Calculations on the gas-phase reaction Hf(CH3O)(MeCp)2(CH3) + HOSiH2OSiH2OH → Hf(OSiH2OSiH2OH)(CH3O)(MeCp)(CH3) + MeCpH (second reactant: a molecular model of a pair of neighbouring silanols; surface modeled: silica; MeCpH: 1-methylcyclopentadiene) with ωB97X-D3(BJ) yield a H-O Mayer bond order (longer reacting bond in the second reactant) of 0.93.